hydroxylated bixbyite In2O3(111) with 3.4 bridging OH/nm², reaction O-H* + Ta(NMe2)5 → O-Ta(NMe2)4* + HNMe2 (first ligand exchange), slab model with a 1.78 nm² lateral cell by RPBE//r2SCAN+rVV10 (remark: not checked against measurements; charge probably enters the slab's conduction band, so it's sensitive to the k-mesh and method) => reaction energy (from the separated reactants to the adsorbed products, before desorption) 0.34 eV, desorption energy of the gaseous product -0.36 eV
surface reaction CCHCC(O)CH2CH2CC_ads → CCCH2CH2CO_ads + CCHC_ads over Ir(100) by rev-vdW-DF2 (remark: not checked against measurements) => reaction energy (each species adsorbed separately) 0.28 eV